Calculated properties

We ran PBEsol ΔSCF on r2SCAN+rVV10 geometries on a C atom (bonded to 2 H and 2 C; one of 2 alike) of intact adsorbed BuSH on clean (100) surface of TiN (coverage 0.86 per nm²) (remark: not checked against measurements; the hole is probably overscreened in this small cell) and found that its core-level C 1s binding-energy shift (relative to C bonded to 2 H and 2 C in gaseous BuSH, the lower in binding energy of 2 such, after adding the adsorbate-free surface's work function) is -1.44 eV.
When an In atom (neighbours O at 2.07, 2.19, 2.22, 2.27 and 2.35 Å; H at 1.83 Å; nearest metal In at 3.12 Å; 1.83 Å from the defect) at interstitial H (charge -1; as H on metal; nearest metals In at 1.8 Å, In at 2.1 Å, In at 2.4 Å, Zn at 3.0 Å and Zn at 3.1 Å) in a-In-Zn-O (cation ratio In:Zn = 2:1) is calculated with DFT (r2SCAN) (remark: such values missed their lab check, which had only other elements; a learned potential made the glass; usually not the lowest form at this charge), the ¹¹⁵In NMR quadrupolar coupling parameter C_Q is -294 MHz and the asymmetry parameter of the nuclear quadrupole interaction is 0.26.
When the band of the antisymmetric C-H stretch of CH2 bonded to C and N (mixed with the antisymmetric C-H stretch of CH3 bonded to N; one mode per cell) at the reacting site after the step (O)2Hf(NEtMe)2* + H2O → (O)2Hf(NEtMe)(OH)* + HNEtMe (earlier: Hf(NEtMe)4 binds at O-H and loses NEtMe as HNEtMe, then the grafted group loses NEtMe as HNEtMe to another O-H) on SiO₂ (amorphous, surface OH: 4.1 nm⁻²) (1.5 nm² cell) is calculated with rev-vdW-DF2 (remark: one small patch, and a learned potential made the glass; the product may have lower forms), the mean bond length ⟨r⟩ of the stretching bonds is 1.108 Å.
When a surface Zr atom (bonded to 6 O, and to F of the adsorbate; 1.6 Å below the adsorbate-free surface's top heavy atom) beside intact adsorbed octafluorocyclobutane on hydroxylated monoclinic ZrO2(-111), with 4.5 bridging OH per nm² (coverage 0.75 per nm²) is calculated with r2SCAN ΔSCF on r2SCAN+rVV10 geometries (remark: its lab check passed, but had no case like this; its calibration, in a metal, may not carry over; less sure for a transition metal in a compound), the Zr 3d5/2 core ionization energy (relative to the vacuum level of the surface with no adsorbate, calibrated using one experimental peak) is 185.88 eV.
When a Naᵢ center in Ni₃Si [Pm3̄m, No. 221] is calculated with PBEsol on r2SCAN geometries (remark: not checked against measurements; it pushes an atom of Ni off its site), the E_sol(Na) vs. bulk Na is 6.27 eV.
When Ni₃₀Al₄₅O₂₅ (amorphous) (melt-quenched, atoms at rest) is calculated with LDA + Kubo-Greenwood on PBEsol geometries (remark: the same calculation in r2SCAN missed its lab check on glasses; its elements have begun to separate, so it may depend on the cell's size; a learned potential made the glass), the residual resistivity ρ0 is 246 uOhm cm.
When the Al_Si–B_Si center in 4H-SiC (4H polytype, charge -1, spin 1/2, on the hexagonal site of Si and the quasi-cubic site of Si, about Cs symmetry, nucleus: Si with 4 C at 1.86 to 1.89 Å, 1.86 Å from the atom with the most spin) is calculated with DD-PBE0 on HSE06 geometries, the Voronoi spin population of the atom is 0.008 electrons.
When an O atom (bonded to 2 In and 2 Zn; to 2 In and 1 Zn without the defect; 3.62 Å from the defect) at an O vacancy with one H 4.2 Å away (charge -1; as H on metal; the missing O was bonded to 1 In and 2 Ga; the metals nearest to the vacant site are Zn at 1.7 Å, In at 1.8 Å, In at 2.3 Å, In at 2.4 Å and Ga at 3.5 Å) in amorphous In-Ga-Zn oxide (In:Ga:Zn = 4:1:1) is calculated with DFT (r2SCAN) (remark: not checked against measurements; a learned potential made the glass; metals trap two of the electrons, and in HSE06 such forms are almost never as stable as charge +1; without the cell's charged background, about 0.2 eV higher per unit of positive charge; with the core hole its sign may differ), the ΔEB(O 1s, initial state) with respect to the pristine-film O average is 0.13 eV and the initial-state oxygen 1s core-electron binding energy minus that of the same atom without the defect is 0.09 eV.